DFT results

[r²SCAN] monoclinic Zr6Sb2N(010) surface in C2/m: surface energy per unit area = 1.7 J/m2
[r²SCAN] TaVW in P4/nmm, (101) surface: surface energy per unit area = 3.0 J/m2
[r²SCAN] In5As3S3 in Cm, (010) surface: surface energy per unit area = 0.5 J/m2
[r²SCAN+rVV10] orthorhombic CuErBaS3(130) surface in Cmcm: surface energy per unit area = 0.7 J/m2
[r²SCAN] rhombohedral BeCu4Er(12-32) surface in R3m: surface energy per unit area = 1.8 J/m2
[r²SCAN] orthorhombic FeCe3C3(112) surface in Cmcm: surface energy per unit area = 1.2 J/m2
[r²SCAN] Hf2ZnN in Cmcm, (001) surface: surface energy per unit area = 1.8 J/m2
[r²SCAN] tetragonal AlHg2CuSe4(103) surface in I-4: surface energy per unit area = 0.4 J/m2
[r²SCAN] L12 Rh3Hf(110) surface: surface energy per unit area = 2.5 J/m2
[r²SCAN] tetragonal CuMnBaAs2(001) surface in P4/nmm: surface energy per unit area = 0.6 J/m2
[r²SCAN] Zr3Ga3C5 in P63/mmc, (0001) surface: surface energy per unit area = 0.8 J/m2
[r²SCAN] tetragonal Sn3PtBa(101) surface in I4mm: surface energy per unit area = 0.7 J/m2
[r²SCAN] orthorhombic CuIrHf(021) surface in Cmcm: surface energy per unit area = 2.0 J/m2
[r²SCAN] monoclinic Nb5Se2S2(001) surface in C2/m: surface energy per unit area = 0.7 J/m2
[r²SCAN] cubic Pb3La4(211) surface in I-43d: surface energy per unit area = 0.9 J/m2
[r²SCAN] MnRh4Ge2 in R-3m, (0001) surface: surface energy per unit area = 1.5 J/m2
[r²SCAN] tetragonal Hf2Si(001) surface in I4/mcm: surface energy per unit area = 2.4 J/m2
[r²SCAN] hexagonal Pt5Pr(21-30) surface in P6/mmm: surface energy per unit area = 1.8 J/m2
[r²SCAN+rVV10] rhombohedral LiSbTe2(10-17) surface in R-3m: surface energy per unit area = 0.4 J/m2
[r²SCAN] tetragonal Al2ZnZr(111) surface in P4/mmm: surface energy per unit area = 1.7 J/m2
[r²SCAN] Ta2CrRe in Fm-3m, (111) surface, no spin: surface energy per unit area = 3.5 J/m2
[r²SCAN] Y2AuSn in Amm2, (111) surface: surface energy per unit area = 0.9 J/m2
[r²SCAN] SrInGeH in P3m1, (0001) surface: surface energy per unit area = 0.5 J/m2
[r²SCAN+rVV10] orthorhombic In2ZnAg2S5(011) surface in C222_1: surface energy per unit area = 0.6 J/m2
[r²SCAN] hexagonal Zr5SiSb3(10-10) surface in P6_3/mcm: surface energy per unit area = 1.2 J/m2
[r²SCAN] Ta2VIr in Fm-3m, (221) surface: surface energy per unit area = 3.1 J/m2
[r²SCAN] monoclinic ordered Hf0.75Ti0.25V2(11-1) surface in Cm: surface energy per unit area = 2.1 J/m2
[r²SCAN] tetragonal GaPtCu2(110) surface in P4/mmm: surface energy per unit area = 1.5 J/m2
[r²SCAN+rVV10] monoclinic ZnCu2GeTe3S(221) surface in Cm: surface energy per unit area = 0.5 J/m2
[r²SCAN] cubic AuIrNb6(110) surface in Pm-3: surface energy per unit area = 2.8 J/m2
[r²SCAN] rhombohedral AgSmO2(01-12) surface in R-3m: surface energy per unit area = 0.7 J/m2
[r²SCAN] rhombohedral InKO2(10-14) surface in R-3m: surface energy per unit area = 0.6 J/m2